Computed values

Q: What does MACE-MPA-0 (machine-learned potential) give for orthorhombic Cu2As2SeS (Pmc21, No. 26) (1 + 1 superlattice)?
A: The Hill-averaged shear modulus GH is 19.62 GPa, the Young's modulus (Voigt–Reuss–Hill average) is 52.57 GPa, the highest Γ-point phonon frequency of the simulation cell is 291.7 cm^-1, the Poisson's ratio from the Hill-averaged bulk and shear moduli is 0.339, the speed of sound (longitudinal, polycrystalline) is 3.982 km s⁻¹ and the polycrystalline shear wave velocity is 1.964 km s⁻¹.

Task: estimate the HSE06 result for orthorhombic AlGaSSe2 (Pmm2, No. 25) (2 + 2 superlattice).
Answer: calculated band gap 3.12 eV

Task: estimate the LDA result for monoclinic Ti2Rh (C2/m, No. 12) (remark: doubtful: it includes the strain energy of another functional's geometry).
Answer: E_form -0.50 eV per atom

Q: What does SCAN+rVV10 give for A15 Ta3Ge (remark: doubtful: it includes the strain energy of another functional's geometry)?
A: The E_form is -0.22 eV per atom.

Q: What does PET-MAD-S 1.6 (machine-learned potential) give for trigonal FrKAgAuTe2 (P3m1, No. 156) (1 + 1 superlattice)?
A: The ΘD (elastic) is 120.2 K.

Q: What does SOGGA give for C15 ZrMn2 (Fd-3m, No. 227)?
A: The magnetization M is 0.47 Bohr magnetons per atom.

Q: What does PBEsol give for FrCsPtH2 (P4/nmm) (4 + 4 superlattice)?
A: The effective mass of electrons is 0.38 mₑ.

Q: What does MS-PBEl give for rhombohedral KEuO2 (R-3m, No. 166)?
A: The magnetization M is 1.50 Bohr magnetons per atom.

Q: What does PET-MAD-S 1.6 (machine-learned potential) give for monoclinic Zr2HfTiSi4 (P21, No. 4) (2 + 2 superlattice)?
A: The volume per atom is 16.8 Å³ per atom.

Q: What does HSE06 give for monoclinic BaSrS6 (C2, No. 5) (1 + 1 superlattice)?
A: The E_form is -1.15 eV per atom.

Task: estimate the SevenNet-l3i5 (machine-learned potential) result for MgLuAu2Zn2 (P-3m1).
Answer: E_form -0.55 eV per atom

Task: estimate the HSE06 result for orthorhombic HfGe (Pnma, No. 62).
Answer: D(E) averaged from about 0.4 eV below to about 0.4 eV above EF 0.218 states/eV per atom

Task: estimate the N12 result for trigonal Ti2SeS (P-3m1, No. 164) (4 + 4 superlattice).
Answer: volume per atom 15.0 Å³ per atom

Q: What does PBEsol give for triclinic Cr2Ir2CoNi (P-1, No. 2) (2 + 2 superlattice)?
A: The volume per atom is 11.8 Å³ per atom.

Task: estimate the r2SCAN result for orthorhombic PdAg2Se (Cmcm, No. 63).
Answer: volume per atom 18.6 Å³ per atom

Q: What does HSE06 give for hexagonal AgHgGa2O4 (P-6m2, No. 187) (remark: doubtful: it includes the strain energy of another functional's geometry)?
A: The E_form is -1.23 eV per atom.

Q: What does LDA (VWN) give for rhombohedral CdZn5Se3S3 (R3, No. 146) (1 + 1 superlattice)?
A: The directionally averaged hole effective mass (harmonic mean) is 0.272 mₑ.

Task: estimate the r2SCAN result for Mg2SnGeO6 (C2/m) (1 + 1 superlattice).
Answer: effective mass of electrons 0.29 mₑ

Q: What does r²SCAN+SOC give for Mo2C (P-3m1)?
A: The volume per atom is 12.5 Å³ per atom.

Task: estimate the LDA result for cubic Nb6TlIn (Pm-3, No. 200) (1 + 1 superlattice).
Answer: D(E) averaged from about 0.4 eV below to about 0.4 eV above EF 1.360 states/eV per atom

Q: What does PBEsol give for orthorhombic Rh10SnPb (Cmmm, No. 65) (1 + 1 superlattice)?
A: The E_form is -0.04 eV per atom.

Q: What does r2SCAN give for monoclinic Cs2BiSbTe4 (Pm, No. 6) (1 + 1 superlattice)?
A: The effective mass of electrons is 0.17 mₑ.

Task: estimate the HSE06 result for KAlSb (C2/m).
Answer: mass density 3.146 g/cm³, mean nearest-neighbor separation 2.936 Å, a-axis length 11.10 Å, length of lattice vector b 4.452 Å, unit-cell parameter c 8.133 Å and interaxial angle β in the conventional cell 99.17 °

Task: estimate the r²SCAN-L result for ReAlSi (P4/nmm).
Answer: E_form -0.45 eV per atom

Q: What does EAM (force field) give for NiPtCu6 (I4mm) (1 + 1 superlattice)?
A: The volume per atom is 11.6 Å³ per atom.

Q: What does PBEsol give for Cs5KSbAs (P3m1) (2 + 2 superlattice)?
A: The E_form is -0.34 eV per atom.

Task: estimate the vdW-DF3-opt2 result for Zr2CN (P4/mmm) (1 + 1 superlattice).
Answer: ΘD (elastic) 719.5 K

Q: What does PET-MAD-S 1.6 (machine-learned potential) give for tetragonal Rb2CuAuC4 (P4/mmm, No. 123) (1 + 1 superlattice)?
A: The volume per atom is 25.5 Å³ per atom.

Q: What does PBEsol give for orthorhombic HfSiC2 (Pmc21, No. 26)?
A: The volume per atom is 12.6 Å³ per atom.

Task: estimate the PBEsol result for Nb2Ti2MoWCo2 (P4mm) (1 + 1 superlattice).
Answer: volume per atom 14.6 Å³ per atom

Q: What does HSE06 give for monoclinic KInSb (C2/m, No. 12)?
A: The volume per atom is 36.7 Å³ per atom.

Task: estimate the PET-OMat-S (machine-learned potential) result for tetragonal CrCoCuIn (P4/mmm, No. 123) (2 + 2 superlattice).
Answer: volume per atom 14.1 Å³ per atom